First-principles data

Formula & Space group & System & lab value & Method & Remark & Result \\
\hline
Au1 Pd2 Zr1 & I4/mmm & under 10 GPa pressure & - & hybrid DFT (HSE06) & - & lowest q = 0 optical phonon frequency ν$_{opt}$ (minus sign if imaginary) 135.6 cm^-1 \\
Ge1 La4 O14 Si3 & Pm & using the Y$_4$Si$_3$GeO$_{14}$ cell parameters & - & DFT (r2SCAN) & - & lowest q = 0 optical phonon frequency ν$_{opt}$ (minus sign if imaginary) 33.71 cm^-1; orientationally averaged electronic relative permittivity ε$_r$,∞ 3.357; orientationally averaged refractive index in the long-wavelength limit 1.832 \\
Hf2 Si1 & I4/mcm & -1% uniaxial strain parallel to [110] & - & DFT (r2SCAN) & - & lowest q = 0 optical phonon frequency ν$_{opt}$ (minus sign if imaginary) 108.2 cm^-1 \\
Ca2 O1 S1 & R-3m & - & - & MACE-MPA-0 (machine-learned potential) & - & lowest q = 0 optical phonon frequency ν$_{opt}$ (minus sign if imaginary) 152.7 cm^-1 \\
LaFeAl4Ge2 & R-3m & - & - & DFT-PBEsol & - & lowest q = 0 optical phonon frequency ν$_{opt}$ (minus sign if imaginary) 88.77 cm^-1 \\
HfTaPt10 & C2/m & -1% biaxial strain in the (001) plane & - & CHGNet 0.3.0 (machine-learned potential) & - & lowest q = 0 optical phonon frequency ν$_{opt}$ (minus sign if imaginary) 30.47 cm^-1 \\
BaAg2VS4 & I222 & - & - & DFT-PBEsol & - & lowest q = 0 optical phonon frequency ν$_{opt}$ (minus sign if imaginary) 18.04 cm^-1 \\
ScWN3 & R3c & - & - & SevenNet-0 (machine-learned potential) & - & lowest q = 0 optical phonon frequency ν$_{opt}$ (minus sign if imaginary) 104.5 cm^-1 \\
P1 S1 Sc1 & P4/nmm & - & - & DFT-PBEsol & doubtful & lowest q = 0 optical phonon frequency ν$_{opt}$ (minus sign if imaginary) -211.4 cm^-1 \\
RuGe2 & C2/m & - & - & hybrid DFT (HSE06) & - & lowest q = 0 optical phonon frequency ν$_{opt}$ (minus sign if imaginary) 127.8 cm^-1 \\
C40 VSi$_2$ & P6$_2$22 & under biaxial strain of +2% in the (11-20) plane, other dimensions fixed & - & DFT (r2SCAN) & - & lowest q = 0 optical phonon frequency ν$_{opt}$ (minus sign if imaginary) 158.6 cm^-1 \\
In1 Lu3 S6 & R3 & - & - & DFT-PBEsol & - & lowest q = 0 optical phonon frequency ν$_{opt}$ (minus sign if imaginary) 65.00 cm^-1; orientationally averaged electronic relative permittivity ε$_r$,∞ 7.327; orientationally averaged refractive index in the long-wavelength limit 2.707; optical anisotropy Δn (n$_e$ − n$_o$) -0.016 \\
N2 O2 S3 & C2/c & under 4 GPa pressure & - & rVV10 & - & lowest q = 0 optical phonon frequency ν$_{opt}$ (minus sign if imaginary) 51.35 cm^-1 \\
Ba1 I1 Se1 & Immm & - & - & DFT-PBEsol & - & lowest q = 0 optical phonon frequency ν$_{opt}$ (minus sign if imaginary) 37.18 cm^-1; orientationally averaged electronic relative permittivity ε$_r$,∞ 4.358; orientationally averaged refractive index in the long-wavelength limit 2.088 \\
Rh7 Ti1 & Fm-3m & (001) in-plane biaxial strain of +1% & - & hybrid DFT (HSE06) & - & lowest q = 0 optical phonon frequency ν$_{opt}$ (minus sign if imaginary) 119.1 cm^-1 \\
Ag4 Al1 In1 Pt2 & P-6m2 & - & - & PET-OMAD-S (machine-learned potential) & - & lowest q = 0 optical phonon frequency ν$_{opt}$ (minus sign if imaginary) -29.02 cm^-1 \\
Ga4P3As & P3m1 & - & - & SevenNet-l3i5+D3(BJ) (machine-learned potential) & - & lowest q = 0 optical phonon frequency ν$_{opt}$ (minus sign if imaginary) 52.88 cm^-1 \\
Al1 N1 & R3m & - & Al1 N1 (P63mc): thermal conductivity 2.5 W/(cm K) (single crystal, 300 K, grown by sublimation), thermal conductivity 285 W/(m K) (300 K); Al1 N1 (hexagonal, P63mc): thermal conductivity 285 W/(m K) & DFT-PBEsol & - & lowest q = 0 optical phonon frequency ν$_{opt}$ (minus sign if imaginary) 136.2 cm^-1; mean phonon thermal conductivity κ$_{ph}$ at a temperature of 300 K 203.3 W/mK; basal-plane (⊥ c) lattice thermal conductivity at room temperature 225.8 W/mK; lattice thermal conductivity parallel to c (300 K) 158.4 W/mK; κ$_l$,avg (300 K, no isotope scattering) 203.6 W/mK \\
Al1 Ir2 Mo1 & P4/mmm & using the MoNi$_2$Al cell parameters & - & MACE-MPA-0 (machine-learned potential) & - & lowest q = 0 optical phonon frequency ν$_{opt}$ (minus sign if imaginary) 137.9 cm^-1 \\
Al1 Ir2 Y1 Zr1 & I-4m2 & +1.2% uniaxial strain parallel to [001] & - & hybrid DFT (HSE06) & - & lowest q = 0 optical phonon frequency ν$_{opt}$ (minus sign if imaginary) 88.29 cm^-1 \\
Sc6SiGeC2 & Fm-3m & - & - & DFT-PBEsol & - & lowest q = 0 optical phonon frequency ν$_{opt}$ (minus sign if imaginary) 87.37 cm^-1 \\
RuO4 & C2/c & at 3 GPa & - & HSE06+D3 & - & lowest q = 0 optical phonon frequency ν$_{opt}$ (minus sign if imaginary) 59.61 cm^-1 \\
Al1 Cl1 Hg1 S1 & P3m1 & - & - & vdW-DF3-opt2 & - & lowest q = 0 optical phonon frequency ν$_{opt}$ (minus sign if imaginary) 23.76 cm^-1 \\
La1 Ni2 Sc1 Sn2 & P-3m1 & under 2 GPa pressure & - & hybrid DFT (HSE06) & - & lowest q = 0 optical phonon frequency ν$_{opt}$ (minus sign if imaginary) 95.75 cm^-1 \\
La2 N1 Sn1 & R-3m & - & - & SevenNet-l3i5 (machine-learned potential) & - & lowest q = 0 optical phonon frequency ν$_{opt}$ (minus sign if imaginary) 70.55 cm^-1 \\
Mo1 S2 Se6 W3 & P3m1 & - & - & GFN1-xTB (tight binding) & doubtful: it relaxed to a cell whose proportions differ from the given one's by over 8% & lowest q = 0 optical phonon frequency ν$_{opt}$ (minus sign if imaginary) 15.42 cm^-1 \\
MgCdSe2 & R3m & - & - & MACE-MPA-0 (machine-learned potential) & - & lowest q = 0 optical phonon frequency ν$_{opt}$ (minus sign if imaginary) 45.15 cm^-1 \\
Bi1 Cl1 I2 Mg3 & Pm & - & - & DFT-PBEsol & - & lowest q = 0 optical phonon frequency ν$_{opt}$ (minus sign if imaginary) 25.61 cm^-1 \\
Ga1 In2 Se2 Te1 & P3m1 & - & - & r2SCAN+D3(BJ) & - & lowest q = 0 optical phonon frequency ν$_{opt}$ (minus sign if imaginary) 13.67 cm^-1 \\
SrLaZnNbO6 & P1 & on the lattice of BaLaZnNbO6 & - & SevenNet-0 (machine-learned potential) & - & lowest q = 0 optical phonon frequency ν$_{opt}$ (minus sign if imaginary) 56.83 cm^-1 \\
Ga4N3As & P3m1 & -1.5% uniaxial strain along [1-100] & - & PET-MAD-S 1.6 (machine-learned potential) & - & lowest q = 0 optical phonon frequency ν$_{opt}$ (minus sign if imaginary) 65.38 cm^-1 \\
Ag2 In1 & Fd-3m & - & - & PET-OMat-S (machine-learned potential) & - & lowest q = 0 optical phonon frequency ν$_{opt}$ (minus sign if imaginary) -48.61 cm^-1 \\